Calculated properties

| formula | system | functional | remark | quadrupole coupling C_Q of ¹¹⁵In [MHz] |
|---|---|---|---|---|
| amorphous InGaZnO4 of low density (4.75 g/cm³) | In atom (bonded to 5 O; 3.04 Å from the defect) at interstitial H (charge -1; as a hydroxyl; nearest metals Ga at 2.3 Å, Zn at 2.4 Å, In at 2.6 Å, Zn at 2.9 Å and In at 3.0 Å) | LAK on r2SCAN geometries | such values missed their lab check, which had only other elements; a learned potential made the glass; metals trap two of the electrons, and in HSE06 such forms are almost never as stable as charge +1 | -142 |